[TASK] magnesium selenide (space group No. 160): calculated smallest direct gap = 5.032 eV [experiment: MgSe (zincblende, F-43m): band gap = 4.0 eV]
[DFT (LDA)] L12 Pt₃Zr (space group No. 221), (001) biaxial strain, ε = -0.75%: lowest optical phonon at the zone centre (negative if imaginary) = 122.1 cm⁻¹